[r²SCAN+rVV10] Ba3InAs3 (Pnma, orthorhombic): shear modulus = 20 GPa, Young's modulus = 50 GPa
[r²SCAN+rVV10] Heusler ScNi2Sn (Fm-3m): shear modulus = 61 GPa, Young's modulus = 162 GPa